Simulation summary

Si2S3 in R-3 by optB86b-vdW => E_form -0.58 eV per atom
RbSc3Zr4B12O2 in P-6m2, No. 187 by r2SCAN => E_form -1.27 eV per atom